First-principles data

formula, space group, case, functional, remark, d_Ir–As (3 nearest As) [Å], spring constant along the Ir–As axis for each of the 3 nearest As atoms [eV/Å²], separation between iridium and its 4th closest neighboring arsenic atom [Å], Ir–As stretching force constant for the 4th nearest As atom [eV/Å²]
zinc-blende GaAs, F-43m, "Ir on Ga's site, charge +1, 1 unpaired electron", r²SCAN, "rough, as its electronic state depends on the k-points", 2.38, 9.5, 2.40, 8.2